{"compound": "rutile-type TiO2 with 4 substitutional P and 1 vacancy, both on the Ti sublattice, per 12 formula units", "system": "lowest in energy of the arrangements tried, relaxed to σij = 0, C2 space group, indexed on the ideal rutile cell with a ≤ b", "method": "r2SCAN+rVV10", "remark": "not checked against measurements; the rutile cell is partly reconstructed; undoped rutile TiO2 comes out much too soft; includes local shifts around the defects", "site-averaged Ti polar displacement δa [Å]": 0.288, "average polar displacement of Ti along b [Å]": 0.029, "site-averaged Ti polar displacement δc [Å]": 0.239, "formal-charge ionic polarization [μC/cm2]": 39.6}
{"compound": "TiO2:Lu,H (rutile, 1 Lu_Ti + 1 H_i in 16 f.u.)", "system": "lowest in energy of the arrangements tried, relaxed to σij = 0, P1 space group, indexed on the ideal rutile cell with a ≤ b", "method": "PBEsol", "remark": "not checked against measurements; the rutile cell can't hold a distortion that may lower it; undoped rutile TiO2 comes out much too soft; includes local shifts around the defects", "site-averaged Ti polar displacement δa [Å]": 0.023, "average polar displacement of Ti along b [Å]": 0.014, "site-averaged Ti polar displacement δc [Å]": 0.037}
{"compound": "perovskite-type BaTiO3 with 1 Ca on the Ti sublattice and 1 vacancy on the O sublattice per 8 formula units", "system": "zero-stress geometry in P1, lowest-energy atomic arrangement found, axes chosen so that apc ≤ bpc ≤ cpc", "method": "PBEsol", "remark": "not checked against measurements; functionals give different space groups; includes local shifts around the defects", "site-averaged Ti polar displacement δa [Å]": 0.006, "site-averaged Ti polar displacement δc [Å]": 0.180}
{"compound": "8-formula-unit perovskite BaTiO3 supercell with 4 K for Ba and 4 Nb for Ti", "system": "Cc (No. 9), one stress-free SQS cell, pseudocubic setting with a ≤ b ≤ c", "method": "LDA", "remark": "not checked against measurements; includes local shifts around the defects", "site-averaged Ti polar displacement δa [Å]": 0.030, "average polar displacement of Ti along b [Å]": 0.079, "site-averaged Ti polar displacement δc [Å]": 0.079}
{"compound": "TiO2:La,Li (rutile, 1 La_Ti + 1 Li_i in 16 f.u.)", "system": "lowest in energy of the arrangements tried, relaxed to σij = 0, P1 space group, indexed on the ideal rutile cell with a ≤ b", "method": "r2SCAN+rVV10", "remark": "not checked against measurements; the rutile cell is partly reconstructed; the rutile cell can't hold a distortion that may lower it; undoped rutile TiO2 comes out much too soft; includes local shifts around the defects", "site-averaged Ti polar displacement δa [Å]": 0.025, "average polar displacement of Ti along b [Å]": 0.024, "site-averaged Ti polar displacement δc [Å]": 0.006, "formal-charge ionic polarization [μC/cm2]": 7.5}
{"compound": "a (001) superlattice of perovskite SrTiO3 and SrHfO3", "system": "3 and 1 cation planes in turn, stress-free, space group Pc, pseudocubic axes a ≤ b", "method": "PBEsol", "remark": "not checked against measurements; functionals disagree on how polar it is; its symmetry isn't settled; omits the quantum motion that keeps real SrTiO3 non-polar", "site-averaged Ti polar displacement δa [Å]": 0.090, "average polar displacement of Ti along b [Å]": 0.090, "site-averaged Ti polar displacement δc [Å]": 0.007}
{"compound": "anatase TiO2 supercell of 16 formula units with 1 Ti replaced by Bi and 1 H added interstitially", "system": "lowest-energy configuration found, zero stress, space group Pm, axes of the ideal anatase cell with a ≤ b", "method": "PBEsol", "remark": "not checked against measurements; includes local shifts around the defects", "site-averaged Ti polar displacement δa [Å]": 0.000, "average polar displacement of Ti along b [Å]": 0.000, "site-averaged Ti polar displacement δc [Å]": 0.016, "formal-charge ionic polarization [μC/cm2]": 3.5}
{"compound": "anatase TiO2 with 4 Ti replaced by Sb and 1 Ti vacancy per 12 f.u.", "system": "most stable configuration found, fully relaxed cell, P1 symmetry, ideal anatase axes with a ≤ b", "method": "LDA", "remark": "not checked against measurements; includes local shifts around the defects", "site-averaged Ti polar displacement δa [Å]": 0.018, "average polar displacement of Ti along b [Å]": 0.021, "site-averaged Ti polar displacement δc [Å]": 0.003, "formal-charge ionic polarization [μC/cm2]": 2.9}
{"compound": "perovskite SrTiO3 with 1 Sr replaced by Na and 1 Ti by Ta in a supercell of 8 formula units", "system": "SG Cm, 1 SQS, stress = 0, pseudocubic a ≤ b ≤ c", "method": "r2SCAN+rVV10", "remark": "not checked against measurements; omits the quantum motion that keeps real SrTiO3 non-polar; includes local shifts around the defects", "site-averaged Ti polar displacement δa [Å]": 0.056, "average polar displacement of Ti along b [Å]": 0.057, "site-averaged Ti polar displacement δc [Å]": 0.057}
{"compound": "perovskite BaTiO3 with 2 Ba replaced by Ca and 2 Ti by Zr in a supercell of 8 formula units", "system": "SG Cm, 1 SQS, stress = 0, pseudocubic a ≤ b ≤ c", "method": "LDA", "remark": "not checked against measurements; includes local shifts around the defects", "site-averaged Ti polar displacement δa [Å]": 0.020, "average polar displacement of Ti along b [Å]": 0.020, "site-averaged Ti polar displacement δc [Å]": 0.207}
{"compound": "Ruddlesden-Popper Sr4Ti3O10 with 4 Sr replaced by Ba per 2 formula units", "system": "lowest arrangement found, stress-free, space group Fmm2, the ideal Ruddlesden-Popper cell's axes a ≤ b", "method": "PBEsol", "remark": "not checked against measurements; functionals disagree on whether it's polar; includes local shifts around the defects", "site-averaged Ti polar displacement δa [Å]": 0.048, "average polar displacement of Ti along b [Å]": 0.048, "site-averaged Ti polar displacement δc [Å]": 0.000}
{"compound": "perovskite BaTiO3 with 4 Ba replaced by La and 4 Ti by Al in a supercell of 8 formula units", "system": "Cc (No. 9), one stress-free SQS cell, pseudocubic setting with a ≤ b ≤ c", "method": "LDA", "remark": "not checked against measurements; includes local shifts around the defects", "site-averaged Ti polar displacement δa [Å]": 0.001, "average polar displacement of Ti along b [Å]": 0.001, "site-averaged Ti polar displacement δc [Å]": 0.005, "formal-charge ionic polarization [μC/cm2]": 1.0}